RPBE on r2SCAN geometries predicts that Ge on Ni's site in Ni2Si (Pnma) (the lowest of the inequivalent sites) (remark: not checked against measurements) has a dissolution energy of Ge with elemental bulk Ge and Ni as reference states of 2.47 eV.
RPBE//rev-vdW-DF2 gives Al(C2H5)3 adsorbed on Al/Ni-terminated NiAl(110) precovered with 1.2 acac per nm² (1.64 nm² cell, acac: acetylacetonate) (remark: the same calculation in rev-vdW-DF2 missed its lab check on clean surfaces; the clean surface's cell may differ in width) a change in E_ads with respect to the pristine surface (positive = less strongly bound) of 0.38 eV.
RPBE gives Al grain-boundary diffusion in fcc Ir along the Σ5 (210)[001] symmetric tilt boundary (remark: the same calculation in r2SCAN missed its lab check) an activation energy for migration of the Al–vacancy pair on Ir sites along [001] of 1.33 eV, an activation energy for migration of the Al–vacancy pair on Ir sites along [1-20] of 1.73 eV, an aluminum interstitial or interstitialcy migration barrier in the [001] direction of 1.40 eV and an aluminum interstitial or interstitialcy migration barrier in the [1-20] direction of 2.02 eV.
r2SCAN+rVV10 gives EtOH adsorbed on bare tetragonal W2N(001), of the β-Mo2N type (coverage 0.68 per nm², intact) (remark: the surface is metastable, as it has a lower form) a surface distortion energy of 0.07 eV, an energy cost of distorting the adsorbate from its free geometry to its adsorbed geometry of 0.04 eV, an interaction energy of the deformed adsorbate and surface of -1.44 eV and a non-local van der Waals contribution to the adsorption energy of -0.33 eV.
r²SCAN predicts that a Mo–H defect pair (Mo_W–H_i) in 2H-tungsten diselenide (P63/mmc) (2H polytype, at the measured lattice, charge +1, Cs symmetry, local vibrational mode: the 2nd highest of 3 found about its light atoms) has a harmonic frequency shift on replacing the defect's hydrogen with deuterium of -392.6 cm^-1 and a harmonic isotopic frequency ratio ω_H/ω_D (D substituted for the H atom of the defect) of 1.412.
HSE06 ΔSCF on r2SCAN geometries predicts that an O atom (neighbours Zn at 1.90 Å (which has 4 O), Zn at 2.04 Å (4 O), In at 2.14 Å (5 O), In at 2.39 Å (6 O)) in amorphous oxide with a metal composition of In:Ga:Zn = 1:1:2 (defect-free, quenched sample 8) (remark: not checked against measurements; a learned potential made the glass) has a ΔE_B(O 1s) with respect to the pristine-film O average of -0.04 eV.
GGA-PBEsol predicts that the band of the antisymmetric Si-O stretch of OH bonded to Si (mixed with the bend of OH bonded to Si; one mode per cell) at the reacting site before the step O-H* + HfCl4 → O-HfCl3* + HCl on a-SiO2 (4.1 OH/nm²) (1.5 nm² cell) (remark: such values missed their lab check in r2SCAN+rVV10; one small patch, and a learned potential made the glass) has a harmonic vibrational frequency of 1038 cm^-1.
ωB97X-D3(BJ) predicts that the entrance-channel complex of the gas-phase RuCl2(CO)3 + HI → RuClI(CO)3 + HCl protolysis (singlet) has a ruthenium–chlorine distance for the bond that the reaction cleaves of 2.38 Å, a MBO of the Ru–Cl bond that breaks in the reaction of 0.83, a hydrogen–iodine distance for the bond that the reaction cleaves of 1.62 Å, a MBO of the H–I bond that breaks in the reaction of 0.93, a ruthenium–iodine distance for the bond that the reaction forms of 2.72 Å and a Mayer bond order (MBO) of the Ru–I bond created during the reaction of 0.56.
binary-encounter-Bethe (BEB) theory on Hartree-Fock orbitals with an ωB97M-V threshold gives gaseous SbH(NEtMe)2 (name: bis(ethylmethylamido)hydridoantimony) (remark: not checked against measurements) a total electron ionization cross section at 8 eV of 0.0712 Å², a total electron ionization cross section at 10 eV of 0.596 Å², a total electron ionization cross section at 12 eV of 1.62 Å², a total electron ionization cross section at 15 eV of 3.85 Å², a total electron ionization cross section at 20 eV of 9.27 Å² and a total electron ionization cross section at 30 eV of 17.4 Å².
finite-field PBEsol predicts that those unreacted Si-H bonds that were held in place (14 per cell) around the step H* + H* → H2(g) (with one atom from each of two neighbouring top atoms that aren't dimerised (SiH-H and SiH-H); each site atom also has an outer H) on H-covered Si(001)-2×1 (2.4 nm² cell) (remark: not checked against measurements; the product may have lower forms; each bond is taken as a local mode) has a ΣI_IR of their stretches (after the step, E ∥ surface normal) of 188 km/mol.
ωB97M-V//r2SCAN+rVV10 predicts that the reaction AlMe3 → AlMe2* + Me* (dissociative adsorption) on bare InP(110) surface (1.47 nm² cell) (remark: not checked against measurements) has an E_ads of the unreacted molecule (negative = bound) of -1.39 eV, an E(product) − E(separated reactants) of -1.40 eV and a ΔE_rxn from the separated reactants to the product, at the most favourable site found of -1.36 eV.
LDA on rescaled PBEsol geometries predicts that the step along [011] on the (100) surface of platinum (Pt) (Fm-3m) (unreconstructed, one layer high, from the vicinal (11 -1 1) surface with terraces 15.2 Å wide) (remark: the same calculation in r2SCAN+rVV10 missed its lab check; not converged with the slab's thickness or the k-mesh) has an E_step per period along the step of 49 meV and a step energy per unit length of 17.6 meV/Å.
r2SCAN with semicore states gives a Zn atom (bonded to 5 O at 1.91 to 2.40 Å) in amorphous indium-zinc oxide (1:2 In:Zn) (defect-free, quenched sample 3) (remark: such values missed their lab check; a learned potential made the glass) a ⁶⁷Zn NMR quadrupolar coupling parameter C_Q of -18.9 MHz.
r²SCAN gives a B–Sc defect pair (B_Ga–Sc_Ga) in gallium nitride (GaN) (charge 0, Cs symmetry, atom: the defect's B, with 4 N as neighbours) a largest principal self-force constant with all other atoms frozen of 18.6 eV/Å², a second-largest eigenvalue of the single-atom Hessian (all other atoms frozen) of 16.9 eV/Å² and a lowest eigenvalue of the single-atom Hessian (all other atoms frozen) of 12.0 eV/Å².
RPBE gives Ge diffusion along the Rh(111)/Al-terminated α-Al2O3(0001) coincidence interface (matched at 3:1 surface cells, rotated by 30°, Al2O3 strained by -2.2% and -2.2%) (remark: the same calculation in r2SCAN missed its lab check; an idealized interface; the cell's two interfaces act on each other across the thin layer) an activation energy for migration of the Ge–vacancy pair on Rh sites along [-101] of 1.17 eV and an activation energy for migration of the Ge–vacancy pair on Rh sites along [1-21] of 1.17 eV.
HSE gives a vanadium atom occupying a Si lattice site in beta-silicon nitride (charge -2, spin 3/2, about Cs symmetry, nucleus: Si with 4 N at 1.63 to 1.76 Å, 2.95 Å from the atom with the most spin, mean of 2 alike) (remark: the isotropic part lacks core polarization) a weakest principal silicon-29 hyperfine coupling of -5.95 MHz, an intermediate-magnitude principal value of the ²⁹Si hyperfine tensor of -7.26 MHz and a ²⁹Si principal hyperfine coupling constant of largest magnitude of -8.52 MHz.